{"formula": "Ir2VTaO8", "sg": "Immm", "case": "biaxial ε∥ = -1%, (001) plane", "xc": "DFT (PBEsol)", "remark": "without LO-TO splitting", "maximum zone-center phonon frequency (no LO-TO splitting) [cm^-1]": 830}